NaCl-type RhH by r²SCAN → plasma frequency 7.26 eV, √⟨v_F²⟩ 5.82 ×10⁵ m/s, ρ0 × λ 5.67 ×10⁻¹⁶ Ω m², spin polarization of the current -17 %
Ba₂USbSe₆ (P2₁/c, no. 14) by r2SCAN+rVV10 → calculated Eg 0.6 eV